Simulation summary

Within PBEsol, a Pd-for-Si substitution (site 1 of 2) in silica [C2/m] (sublattice concentration 1/12) (remark: doubtful: it relaxed to a cell whose proportions differ from the given one's by over 8%) is found to have a net magnetic moment of the simulation cell (spin only) of 2 μ_B and a largest local magnetic moment (spin contribution) of 0.799 μ_B.

Within r²SCAN+D3(BJ), a neutral In vacancy defect in zincblende indium phosphide [F-43m] (32-atom supercell) (remark: doubtful: the moment doesn't fit the electron count, so bands are partly filled on this k-mesh) is found to have a net magnetic moment of the simulation cell (spin only) of 1.905 μ_B and a largest local magnetic moment (spin contribution) of 0.238 μ_B.

Within mTASK, a neutral Ac interstitial in AcOH [R-3m] (24-atom cell) is found to have a net magnetic moment of the simulation cell (spin only) of 1 μ_B and a largest local magnetic moment (spin contribution) of 0.286 μ_B.

A Mo-for-In substitution in beta-indium monoselenide (sublattice concentration 1/16) was studied in TASK (remark: doubtful: the run may have ended in a false, metastable or unconverged electronic or spin state), where its net magnetic moment of the simulation cell (spin only) equals 1 μ_B and its largest local magnetic moment (spin contribution) equals 1.024 μ_B.

Within r2SCAN, a W-for-Si substitution (site 4 of 8) in 24R-silicon carbide (dopant: W, 4.17%) is found to have a net magnetic moment of the simulation cell (spin only) of 2 μ_B and a largest local magnetic moment (spin contribution) of 0.927 μ_B.

Within r²SCAN+D3(BJ), a neutral Ir-on-Ge antisite defect in half-Heusler NbIrGe (48-atom supercell) is found to have a net magnetic moment of the simulation cell (spin only) of 0.998 μ_B and a largest local magnetic moment (spin contribution) of 0.379 μ_B.

Within r2SCAN, a neutral Na vacancy (site 2 of 2) in KNa2BiBr6 [R3] (30-atom cell) is found to have a net magnetic moment of the simulation cell (spin only) of 1 μ_B and a largest local magnetic moment (spin contribution) of 0.095 μ_B.

A neutral B vacancy in BaB6 [Pm-3m] (28-atom cell) was studied in PBEsol (remark: doubtful), where its net magnetic moment of the simulation cell (spin only) equals 0.340 μ_B and its largest local magnetic moment (spin contribution) equals 0.026 μ_B.

A Hf-for-Al substitution in scandium aluminate perovskite (sublattice concentration 1/8) was studied in optB88-vdW, where its net magnetic moment of the simulation cell (spin only) equals 1 μ_B.

Within r2SCAN, a F-for-O substitution (6-fold site) in Na4NpO5 [I4/m] (sublattice concentration 1/15) is found to have a net magnetic moment of the simulation cell (spin only) of 4 μ_B and a largest local magnetic moment (spin contribution) of 1.633 μ_B.

Within PBEsol, a P-for-Se substitution (next to 1 As and 1 Se) in arsenic pentaselenide [Fdd2] (sublattice concentration 1/20) (remark: doubtful) is found to have a net magnetic moment of the simulation cell (spin only) of 1 μ_B and a largest local magnetic moment (spin contribution) of 0.323 μ_B.

In substituting for Zn (next to 3 Se and 1 Te) in Cd3Zn2Se3Te2 [P1] (1 in 6) was studied in r²SCAN+D3(BJ)-ATM (remark: doubtful: the moment doesn't fit the electron count, so bands are partly filled on this k-mesh), where its net magnetic moment of the simulation cell (spin only) equals 0.833 μ_B and its largest local magnetic moment (spin contribution) equals 0.190 μ_B.

A Cl-for-C substitution in silver tetracyanoborate [P-43m] (dopant: Cl, 3.57%) was studied in LDA, where its net magnetic moment of the simulation cell (spin only) equals 1 μ_B and its largest local magnetic moment (spin contribution) equals 0.868 μ_B.

A Si-for-Mo substitution in wolframite-type nickel molybdate [P2/c] (sublattice concentration 1/4) was studied in PBEsol (remark: not the ground state), where its net magnetic moment of the simulation cell (spin only) equals 6 μ_B and its largest local magnetic moment (spin contribution) equals 1.305 μ_B.

Within r²SCAN+rVV10, a P-for-S substitution (site 2 of 3) in ordered GeS1.5Se0.5 [Cm] (dopant: P, 16.7%) is found to have a net magnetic moment of the simulation cell (spin only) of 1 μ_B and a largest local magnetic moment (spin contribution) of 0.414 μ_B.

Within LDA, a neutral As vacancy defect (site 2 of 2) in ordered In0.75Al0.25P0.75As0.25 [Cm] (32-atom supercell) (remark: doubtful) is found to have a net magnetic moment of the simulation cell (spin only) of 0.239 μ_B and a largest local magnetic moment (spin contribution) of 0.084 μ_B.

Within GAM, a neutral H interstitial in La6UO12 [R-3] (38-atom cell) is found to have a net magnetic moment of the simulation cell (spin only) of 1 μ_B and a largest local magnetic moment (spin contribution) of 0.669 μ_B.

Within r2SCAN, an Ir-for-Ti substitution in rutile (titanium dioxide) (sublattice concentration 1/8) is found to have a net magnetic moment of the simulation cell (spin only) of 1 μ_B and a largest local magnetic moment (spin contribution) of 0.508 μ_B.

Within vdW-DF-cx, a Ru-for-Fe substitution (site 2 of 2) in LiFeO3 [P1] (sublattice concentration 1/6) (remark: not the ground state) is found to have a net magnetic moment of the simulation cell (spin only) of 14 μ_B and a largest local magnetic moment (spin contribution) of 2.118 μ_B.

A Ni-for-Cu substitution in YCuOSe [P4/nmm] (sublattice concentration 1/8) was studied in TASK, where its net magnetic moment of the simulation cell (spin only) equals 1 μ_B and its largest local magnetic moment (spin contribution) equals 0.772 μ_B.

Within PBEsol+D3(BJ), neutral interstitial Cu in K3InCl6 [R-3] (30-atom supercell) is found to have a net magnetic moment of the simulation cell (spin only) of 1 μ_B and a largest local magnetic moment (spin contribution) of 0.192 μ_B.

Within r2SCAN, a vanadium-for-Sn substitution in CdSnPSb [I212121] (sublattice concentration 1/8) is found to have a net magnetic moment of the simulation cell (spin only) of 1.001 μ_B and a largest local magnetic moment (spin contribution) of 1.547 μ_B.

A Br-for-O substitution (site 3 of 3) in Ba2LaRuO6 [P-1] (sublattice concentration 1/18) was studied in B1WC (remark: not the ground state), where its net magnetic moment of the simulation cell (spin only) equals 8 μ_B and its largest local magnetic moment (spin contribution) equals 2.070 μ_B.

A P-for-Se substitution in CdInAlSe4 [I-4] (sublattice concentration 1/20) was studied in r²SCAN+D3(BJ), where its net magnetic moment of the simulation cell (spin only) equals 1 μ_B and its largest local magnetic moment (spin contribution) equals 0.475 μ_B.

A neutral Te vacancy defect (8-fold site) in CsMnTe2 [P-1] (32-atom supercell) was studied in N12 (remark: doubtful: the moment doesn't fit the electron count, so bands are partly filled on this k-mesh), where its net magnetic moment of the simulation cell (spin only) equals 1.675 μ_B and its largest local magnetic moment (spin contribution) equals 3.871 μ_B.

A neutral Mn vacancy defect (site 2 of 2) in LiMnPO5 [P-1] (32-atom supercell) was studied in PBEsol+SOC (remark: doubtful: the moment doesn't fit the electron count, so bands are partly filled on this k-mesh), where its net magnetic moment of the simulation cell (spin only) equals 0.724 μ_B, its largest local magnetic moment (spin contribution) equals 2.406 μ_B and its magnitude of the largest atomic orbital magnetic moment equals 0.025 μ_B.

A Pd-for-Cu substitution in delafossite copper gallium oxide [R-3m] (dopant: Pd, 14.3%) was studied in PBEsol (remark: doubtful: the moment doesn't fit the electron count, so bands are partly filled on this k-mesh), where its net magnetic moment of the simulation cell (spin only) equals 0.778 μ_B and its largest local magnetic moment (spin contribution) equals 0.224 μ_B.

A neutral Cl vacancy defect in a sheet of cobalt(III) chloride (32-atom supercell) was studied in LDA, where its net magnetic moment of the simulation cell (spin only) equals 2.994 μ_B and its largest local magnetic moment (spin contribution) equals 1.151 μ_B.

A Mo-for-As substitution (6-fold site) in alpha-arsenic telluride (dopant: Mo, 8.33%) was studied in r²SCAN+rVV10, where its net magnetic moment of the simulation cell (spin only) equals 3.001 μ_B and its largest local magnetic moment (spin contribution) equals 2.266 μ_B.

A neutral As vacancy defect in zincblende aluminum arsenide (54-atom supercell) was studied in PBEsol+D3 (remark: doubtful: the moment doesn't fit the electron count, so bands are partly filled on this k-mesh), where its net magnetic moment of the simulation cell (spin only) equals 0.750 μ_B and its largest local magnetic moment (spin contribution) equals 0.120 μ_B.

Within r²SCAN+rVV10, a P-for-S substitution (site 3 of 3) in Y3MnAlS7 [P63] (sublattice concentration 1/14) (remark: not the ground state) is found to have a net magnetic moment of the simulation cell (spin only) of 9 μ_B and a largest local magnetic moment (spin contribution) of 4.158 μ_B.

I substituting for S (site 1 of 6) in Na2In2SiS6 [Cc] (1 in 24) was studied in MS1, where its net magnetic moment of the simulation cell (spin only) equals 1.002 μ_B and its largest local magnetic moment (spin contribution) equals 0.319 μ_B.